With PET-OMAD-S (machine-learned potential), we obtain for SnGeSiN4 [I2_12_12_1] a Debye temperature from elastic constants of 542.5 K. With WC, we obtain for MnZn3 [Pm-3m] (remark: not the ground state) a Debye temperature from elastic constants of 423.5 K. Calculations on ordered Ge0.1Si0.9 [R3m] with PET-OMAD-S (machine-learned potential) yield a Debye temperature from elastic constants of 522.5 K. Calculations on PtAu [R-3m] with RPBE yield a Debye temperature from elastic constants of 203.7 K. With PBE, we obtain for CoZnTe2 [R-3m] a Debye temperature from elastic constants of 201.8 K. With MACE-MPA-0 (machine-learned potential), we obtain for AlIn5SbAs5 [Pm] a Debye temperature from elastic constants of 217.6 K. Calculations on ordered InP0.75Sb0.25 [Cm] with PBEsol yield a Debye temperature from elastic constants of 258.6 K. Calculations on BaSrZrTiO6 [Pmm2] with LDA yield a Debye temperature from elastic constants of 552.7 K.